DFT results

Task: estimate the HSE06 result for an O atom (bonded to 3 Al at 1.71 to 1.86 Å; 5.0 Å from the defect's centre; 5.1 Å into the amorphous Al2O3 from the interface at the Ga face (0001) of Al0.25Ga0.75N) at an O vacancy (charge 0; 3.6 Å into the amorphous Al2O3 from the interface at the Ga face (0001) of Al0.25Ga0.75N) in a stack of Al2O3 on Al0.25Ga0.75N(0001) (remark: one small model of the interface; the glass has partly ordered).
Answer: q_O (IAO, ground state) -0.93 e

Task: estimate the HSE06 result for an O atom (bonded to 2 Si at 1.56 to 1.71 Å with an angle of 144°; 2.3 Å from the defect's centre; 4.7 Å into the amorphous SiO2 from the interface at the N face (000-1) of GaN) at an O vacancy (charge +2; 4.1 Å into the amorphous SiO2 from the interface at the N face (000-1) of GaN) in a stack of SiO$_{2}$ on the polar planes of GaN (remark: one small model of the interface).
Answer: q_O (IAO, ground state) -0.86 e

Q: What does HSE06 give for an O atom (bonded to 3 Si at 1.77 to 1.88 Å; 2.2 Å from the defect's centre; 2.6 Å into the amorphous SiO2 from the interface) at an O vacancy (charge +2; 4.6 Å into the amorphous SiO2 from the interface) in a stack of monoclinic HfO2(001) on amorphous SiO2 (remark: one small model of the interface)?
A: The q_O (IAO, ground state) is -0.85 e.

Q: What does HSE06 give for an O atom (bonded to 3 Al at 1.79 to 1.85 Å; 2.6 Å from the defect's centre; 1.1 Å into the amorphous Al2O3 from the interface at the N face (000-1) of GaN) at an N vacancy (charge +1; 0.9 Å into the GaN from the interface at the N face (000-1) of GaN) in a stack of Al$_{2}$O$_{3}$ film on the GaN(0001) substrate (remark: one small model of the interface; the glass has partly ordered)?
A: The q_O (IAO, ground state) is -0.88 e.

Task: estimate the HSE06 result for an O atom (bonded to 3 Zr at 2.12 to 2.21 Å; 1.9 Å from the defect's centre; 3.3 Å into the amorphous ZrO2 from the interface) at an O vacancy (charge 0; 4.2 Å into the amorphous ZrO2 from the interface) in a stack of amorphous ZrO$_{2}$ film on amorphous Al$_{2}$O$_{3}$ (remark: one small model of the interface; includes a wider rearrangement of the stack).
Answer: q_O (IAO, ground state) -0.82 e

Task: estimate the HSE06 result for an O atom (bonded to 2 Si at 1.62 to 1.66 Å with an angle of 129°; 5.2 Å from the defect's centre; 0.8 Å into the amorphous SiO2 from the interface) at interstitial H (charge 0; spin moment 1 μB; 0.9 Å into the amorphous SiO2 from the interface) in a stack of film of SiO$_{2}$ on (001) Si$_{0.75}$Ge$_{0.25}$ fully strained to Si (remark: one small model of the interface; the alloy is an ordered stand-in).
Answer: q_O (IAO, ground state) -0.89 e

Q: What does HSE06 give for an O atom (bonded to 2 Al at 1.70 to 1.71 Å with an angle of 143°; 2.8 Å from the defect's centre; 2.1 Å into the amorphous Al2O3 from the interface) at an O vacancy with added N (charge 0; spin moment 1 μB; 1.4 Å into the amorphous Al2O3 from the interface) in a stack of amorphous Al2O3 on amorphous InGaZnO4 (remark: one small model of the interface)?
A: The q_O (IAO, ground state) is -0.94 e.

Task: estimate the HSE06 result for an O atom (bonded to 1 O at 1.45 Å and 2 Hf at 2.05 to 2.23 Å; bonded to the added O; 0.9 Å into the amorphous HfO2 from the interface) at interstitial O (charge 0; 1.0 Å into the amorphous HfO2 from the interface) in a stack of amorphous HfO$_{2}$ film on amorphous In$_{3}$GaZn$_{2}$O$_{8}$ (remark: one small model of the interface).
Answer: q_O (IAO, ground state) -0.45 e

Q: What does HSE06 give for an O atom (bonded to 1 H at 0.96 Å, 1 Zn at 1.92 Å and 1 In at 2.19 Å; bonded to the added H; 5.9 Å into the amorphous InGaZn4O7 from the interface) at Sn on Zn's site with added H (charge +1; 6.2 Å into the amorphous InGaZn4O7 from the interface) in a stack of amorphous Al$_{2}$O$_{3}$ film on amorphous InGaZn$_{4}$O$_{7}$ (remark: one small model of the interface; includes a wider rearrangement of the stack)?
A: The q_O (IAO, ground state) is -0.94 e.

Q: What does HSE06 give for an O atom (bonded to 1 H at 1.00 Å, 1 Si at 1.70 Å and 1 Hf at 2.26 Å; bonded to the added H; at the SiO2/HfO2 interface nearest the channel's lower face) at interstitial H (charge +1; 0.2 Å into the amorphous SiO2 from the SiO2/HfO2 interface nearest the channel's lower face) in a stack of HfO$_{2}$/SiO$_{2}$/(110) Si heterostructure (remark: one small model of the interface)?
A: The q_O (IAO, ground state) is -0.81 e.

Task: estimate the HSE06 result for an O atom (bonded to 1 H at 1.02 Å and 3 In at 2.17 to 2.26 Å; bonded to the added H; 3.4 Å into the amorphous In2O3 from the interface) at an O vacancy with added 2 H (charge +4; 5.2 Å into the amorphous In2O3 from the interface) in a stack of amorphous HfO$_{2}$ film on amorphous In$_{2}$O$_{3}$ (remark: one small model of the interface; includes a wider rearrangement of the stack; an unsure alignment; the passivant doesn't stay bonded at the defect).
Answer: q_O (IAO, ground state) -0.75 e

Task: estimate the HSE06 result for an added O atom (bonded to 1 H at 0.96 Å and 1 Si at 1.63 Å with an angle of 117°; 0.9 Å into the amorphous SiO2 from the Si0.75Ge0.25/SiO2 interface at the channel's lower face) at a Si dangling bond (backed by two Ge and one O) with added OH (charge 0; 0.4 Å into the amorphous SiO2 from the Si0.75Ge0.25/SiO2 interface at the channel's lower face) in a stack of HfO2/SiO2 on Si0.75Ge0.25(001) strained to Si (remark: one small model of the interface; the alloy is an ordered stand-in).
Answer: q_O (IAO, ground state) -0.83 e

Q: What does HSE06 give for an O atom (bonded to 1 Ga at 1.79 Å and 2 Zn at 1.93 to 1.94 Å; 2.5 Å from the defect's centre; 0.5 Å into the amorphous InGa3Zn2O8 from the interface) at an O vacancy with added 2 F (charge 0; 2.4 Å into the amorphous InGa3Zn2O8 from the interface) in a stack of amorphous HfO2 on amorphous InGa3Zn2O8 (remark: one small model of the interface)?
A: The q_O (IAO, ground state) is -1.11 e.

Task: estimate the HSE06 result for an O atom (bonded to 1 H at 0.97 Å and 3 Al at 1.91 to 1.99 Å; bonded to the added H; 4.6 Å into the amorphous Al2O3 from the interface) at interstitial H (charge +1; 3.6 Å into the amorphous Al2O3 from the interface) in a stack of amorphous Al2O3 on amorphous In3GaZn2O8 (remark: one small model of the interface; includes a wider rearrangement of the stack).
Answer: q_O (IAO, ground state) -0.73 e

Task: estimate the HSE06 result for an O atom (bonded to 1 P at 1.59 Å and 1 Si at 1.60 Å with an angle of 166°; bonded to the added P; 4.0 Å into the amorphous SiO2 from the interface) at a Si dangling bond (backed by three O) with P in place of the Si (charge 0; 4.3 Å into the amorphous SiO2 from the interface) in a stack of SiO$_{2}$/Si(110) stack (remark: one small model of the interface).
Answer: q_O (IAO, ground state) -0.88 e

Task: estimate the HSE06 result for an O atom (bonded to 2 Si at 1.64 to 1.67 Å with an angle of 141°; 3.4 Å from the defect's centre; 1.0 Å into the amorphous SiO2 from the Si/SiO2 interface at the channel's upper face) at a Si dangling bond (backed by three Si) (charge 0; spin moment 1 μB; 0.6 Å into the Si from the Si/SiO2 interface at the channel's upper face) in a stack of ZrO$_{2}$/SiO$_{2}$/(001) Si heterostructure (remark: one small model of the interface).
Answer: q_O (IAO, ground state) -0.90 e

Q: What does HSE06 give for an O atom (bonded to 3 Al at 1.81 to 1.95 Å; 2.0 Å from the defect's centre; 3.0 Å into the amorphous Al2O3 from the interface) at an O vacancy (charge +2; 3.7 Å into the amorphous Al2O3 from the interface) in a stack of amorphous Al$_{2}$O$_{3}$ film on amorphous SiO$_{2}$ (remark: one small model of the interface; includes a wider rearrangement of the stack)?
A: The q_O (IAO, ground state) is -0.86 e.

Q: What does HSE06 give for an O atom (bonded to 2 Si at 1.64 to 1.75 Å with an angle of 106°; 3.0 Å from the defect's centre; 2.1 Å into the amorphous SiO2 from the interface) at interstitial H (charge -1; 1.2 Å into the amorphous SiO2 from the interface) in a stack of SiO$_{2}$/4H-SiC(1$\bar{1}$00) stack (remark: one small model of the interface; its carriers may lie in a trap of the stack's own; atoms move off their sites; the H stays a proton, with its electrons on the stack's own atoms)?
A: The q_O (IAO, ground state) is -0.91 e.

Q: What does HSE06 give for an O atom (bonded to 3 Si at 1.73 to 1.84 Å; 4.6 Å from the defect's centre; 0.7 Å into the amorphous Si4O5N2 from the interface) at an O vacancy (charge +1; spin moment 1 μB; 4.7 Å into the amorphous Si4O5N2 from the interface) in a stack of Si$_{4}$O$_{5}$N$_{2}$/Si(001) stack (remark: one small model of the interface; atoms move off their sites; a bond of the stack has broken)?
A: The q_O (IAO, ground state) is -0.83 e.